Simulation summary

- largely disordered Ca$_{3}$Hf on an a-ZrO$_{2}$ substrate, interfacial oxygen 4.5 nm⁻²: r2SCAN with HSE06 band edges (remark: a learned potential made the glass; doubtful) hole barrier 4.422 eV
- YGe on BeTe(001): r2SCAN interface energy -0.16 J/m²